Simulation summary

tetragonal LuNi2Si2 (I4/mmm), monocrystalline with (110) top facet, current flow in the plane of that facet and normal to [1-11], zero surface specularity | r2SCAN + a Boltzmann size-effect model (remark: not checked against measurements; its bulk resistivity comes from a calculation that missed its lab check) | film resistivity ρ at t = 5 nm, T = 295 K: 26.6 μΩ-cm | film resistivity ρ at t = 10 nm, T = 295 K: 22.5 μΩ-cm | film resistivity ρ at t = 20 nm, T = 295 K: 20.3 μΩ-cm
CrB-type VB (Cmcm), (100) top surface, current in that plane and perpendicular to [001], single crystal with fully diffuse surfaces | r2SCAN + a Boltzmann size-effect model (remark: not checked against measurements; its bulk resistivity comes from a calculation that missed its lab check) | film resistivity ρ at t = 5 nm, T = 295 K: 17.9 μΩ-cm | film resistivity ρ at t = 10 nm, T = 295 K: 13.4 μΩ-cm | film resistivity ρ at t = 20 nm, T = 295 K: 11.0 μΩ-cm
tetragonal Mg2Rh (I4/mmm), monocrystalline with (001) top facet, current flow along [100], zero surface specularity | r2SCAN + a Boltzmann size-effect model (remark: not checked against measurements; its bulk resistivity comes from a calculation that missed its lab check) | film resistivity ρ at t = 5 nm, T = 295 K: 18.8 μΩ-cm | film resistivity ρ at t = 10 nm, T = 295 K: 13.7 μΩ-cm | film resistivity ρ at t = 20 nm, T = 295 K: 10.5 μΩ-cm
hcp rhenium, monocrystalline with (10-11) top facet, current flow in the plane of that facet and normal to [-12-10], zero surface specularity | PBEsol + a Boltzmann size-effect model (remark: the lattice has imaginary phonons at 295 K in one or more functionals) | film resistivity ρ at t = 5 nm, T = 295 K: 15.6 μΩ-cm | film resistivity ρ at t = 10 nm, T = 295 K: 13.0 μΩ-cm | film resistivity ρ at t = 20 nm, T = 295 K: 11.8 μΩ-cm
cubic RhZn (Pm-3m), monocrystalline with (110) top facet, current flow along [001], zero surface specularity | r2SCAN + a Boltzmann size-effect model (remark: not checked against measurements; its bulk resistivity comes from a calculation that missed its lab check) | film resistivity ρ at t = 5 nm, T = 295 K: 11.2 μΩ-cm | film resistivity ρ at t = 10 nm, T = 295 K: 8.15 μΩ-cm | film resistivity ρ at t = 20 nm, T = 295 K: 6.39 μΩ-cm
β1-trinickel silicide, single-crystalline, specularity parameter p = 0, average over crystal orientations | r2SCAN + a Boltzmann size-effect model (remark: not checked against measurements; its bulk resistivity comes from a calculation that missed its lab check) | film resistivity ρ at t = 5 nm, T = 295 K: 61.8 μΩ-cm | film resistivity ρ at t = 10 nm, T = 295 K: 48.8 μΩ-cm | film resistivity ρ at t = 20 nm, T = 295 K: 41.9 μΩ-cm | film resistivity ρ at t = 50 nm, T = 295 K: 37.8 μΩ-cm
Ru2Al3 (I4/mmm), averaged over orientations, single crystal with fully diffuse surfaces | r2SCAN with spin–orbit coupling + a Boltzmann size-effect model (remark: not checked against measurements; its bulk resistivity comes from a calculation that missed its lab check) | film resistivity ρ at t = 5 nm, T = 295 K: 32.5 μΩ-cm | film resistivity ρ at t = 10 nm, T = 295 K: 23.0 μΩ-cm | film resistivity ρ at t = 20 nm, T = 295 K: 17.7 μΩ-cm | film resistivity ρ at t = 50 nm, T = 295 K: 14.3 μΩ-cm
LiCu2Si (Fm-3m), (001) top surface, current in that plane and perpendicular to [110], single crystal with fully diffuse surfaces | r2SCAN + a Boltzmann size-effect model (remark: not checked against measurements; its bulk resistivity comes from a calculation that missed its lab check) | film resistivity ρ at t = 5 nm, T = 295 K: 13.6 μΩ-cm | film resistivity ρ at t = 10 nm, T = 295 K: 10.0 μΩ-cm | film resistivity ρ at t = 20 nm, T = 295 K: 7.80 μΩ-cm
orthorhombic nickel monosilicide (NiSi) (Pmmn), top surface (101), transport within that plane at right angles to [010], monocrystalline, completely diffuse boundary scattering, cell chosen with a < b | r2SCAN + a Boltzmann size-effect model (remark: not checked against measurements; its bulk resistivity comes from a calculation that missed its lab check) | film resistivity ρ at t = 5 nm, T = 295 K: 22.0 μΩ-cm | film resistivity ρ at t = 10 nm, T = 295 K: 15.4 μΩ-cm | film resistivity ρ at t = 20 nm, T = 295 K: 11.8 μΩ-cm
CaRh2Ge2 (I4/mmm), averaged over orientations, single crystal with fully diffuse surfaces | r2SCAN with spin–orbit coupling + a Boltzmann size-effect model (remark: not checked against measurements; its bulk resistivity comes from a calculation that missed its lab check) | film resistivity ρ at t = 5 nm, T = 295 K: 32.2 μΩ-cm | film resistivity ρ at t = 10 nm, T = 295 K: 23.6 μΩ-cm | film resistivity ρ at t = 20 nm, T = 295 K: 18.9 μΩ-cm | film resistivity ρ at t = 50 nm, T = 295 K: 15.9 μΩ-cm
fcc calcium (Fm-3m), monocrystalline with (110) top facet, current flow in the plane of that facet and normal to [1-10], zero surface specularity | r2SCAN + a Boltzmann size-effect model | film resistivity ρ at t = 5 nm, T = 295 K: 18.7 μΩ-cm | film resistivity ρ at t = 10 nm, T = 295 K: 12.9 μΩ-cm | film resistivity ρ at t = 20 nm, T = 295 K: 9.61 μΩ-cm
L12 ScRh3, monocrystalline with (111) top facet, current flow in the plane of that facet and normal to [10-1], zero surface specularity | r2SCAN + a Boltzmann size-effect model (remark: not checked against measurements; its bulk resistivity comes from a calculation that missed its lab check) | film resistivity ρ at t = 5 nm, T = 295 K: 21.5 μΩ-cm | film resistivity ρ at t = 10 nm, T = 295 K: 17.9 μΩ-cm | film resistivity ρ at t = 20 nm, T = 295 K: 15.9 μΩ-cm
CaCu5-type YCu5, monocrystalline with (0001) top facet, current flow in the plane of that facet and normal to [11-20], zero surface specularity | r2SCAN + a Boltzmann size-effect model (remark: not checked against measurements; its bulk resistivity comes from a calculation that missed its lab check) | film resistivity ρ at t = 5 nm, T = 295 K: 21.0 μΩ-cm | film resistivity ρ at t = 10 nm, T = 295 K: 17.1 μΩ-cm | film resistivity ρ at t = 20 nm, T = 295 K: 14.7 μΩ-cm
MoNi3 (Pmmn), (011) top surface, current in that plane and perpendicular to [100], single crystal with fully diffuse surfaces, with the a axis shorter than b | r2SCAN + a Boltzmann size-effect model (remark: not checked against measurements; its bulk resistivity comes from a calculation that missed its lab check) | film resistivity ρ at t = 5 nm, T = 295 K: 49.2 μΩ-cm | film resistivity ρ at t = 10 nm, T = 295 K: 40.2 μΩ-cm | film resistivity ρ at t = 20 nm, T = 295 K: 35.4 μΩ-cm
FeB-type titanium monoboride, monocrystalline with (110) top facet, current flow in the plane of that facet and normal to [001], zero surface specularity | r2SCAN + a Boltzmann size-effect model (remark: not checked against measurements; its bulk resistivity comes from a calculation that missed its lab check) | film resistivity ρ at t = 5 nm, T = 295 K: 41.8 μΩ-cm | film resistivity ρ at t = 10 nm, T = 295 K: 32.1 μΩ-cm | film resistivity ρ at t = 20 nm, T = 295 K: 27.0 μΩ-cm
β1-Cu3Al, monocrystalline with (111) top facet, current flow in the plane of that facet and normal to [10-1], zero surface specularity | r2SCAN + a Boltzmann size-effect model (remark: not checked against measurements; its bulk resistivity comes from a calculation that missed its lab check; the phonons aren't converged; the lattice has imaginary phonons at 295 K in one or more functionals) | film resistivity ρ at t = 5 nm, T = 295 K: 12.2 μΩ-cm | film resistivity ρ at t = 10 nm, T = 295 K: 8.30 μΩ-cm | film resistivity ρ at t = 20 nm, T = 295 K: 6.20 μΩ-cm